1. WGeSi(110) surface in I4mm, 7.0 Å thick film: PBE average nearest-neighbour interatomic distance 2.553 Å, film thickness (nucleus to nucleus) 5.114 Å, closest atom–atom distance 2.500 Å
2. Ca₂ZnSn(010) surface in Amm2, 6.5 Å thick film: PBE average nearest-neighbour interatomic distance 2.951 Å, film thickness (nucleus to nucleus) 4.123 Å, closest atom–atom distance 2.753 Å